First-principles data

## CuPd12Fe6 in R-3
DFT (r2SCAN) results
electric field gradient (EFG) Vzz at iron nuclei: -1.28 ×10²¹ V/m²
EFG asymmetry parameter η at the Fe site: 0.36
electric field gradient (EFG) Vzz at copper nuclei: 0.34 ×10²¹ V/m²
EFG asymmetry parameter η at the Cu site: 0.00
Cu quadrupolar coupling magnitude: 1.82 MHz
position of the highest-frequency peak in the copper NQR spectrum: 0.909 MHz

## TiTl2I2Br4 in I4/mmm
r2SCAN+rVV10 results
electric field gradient (EFG) Vzz at iodine nuclei: 21.1 ×10²¹ V/m²
EFG asymmetry parameter η at the I site: 0.00
I quadrupolar coupling magnitude: 351 MHz
position of the highest-frequency peak in the iodine NQR spectrum: 105 MHz
electric field gradient (EFG) Vzz at bromine nuclei: 14.0 ×10²¹ V/m²
EFG asymmetry parameter η at the Br site: 0.44

## NpLi2Rb3Cl9 in P-3m1
r2SCAN+U results
electric field gradient (EFG) Vzz at lithium nuclei: 0.108 ×10²¹ V/m²
EFG asymmetry parameter η at the Li site: 0.00
Li quadrupolar coupling magnitude: 0.104 MHz
position of the highest-frequency peak in the lithium NQR spectrum: 0.052 MHz

## Tl2Cs3Br5Cl2 in I4/mmm
r2SCAN+rVV10 results
electric field gradient (EFG) Vzz at thallium nuclei: 1.22 ×10²¹ V/m²
EFG asymmetry parameter η at the Tl site: 0.00
electric field gradient (EFG) Vzz at chlorine nuclei: 6.99 ×10²¹ V/m²
EFG asymmetry parameter η at the Cl site: 0.00
Cl quadrupolar coupling magnitude: 13.8 MHz
position of the highest-frequency peak in the chlorine NQR spectrum: 6.90 MHz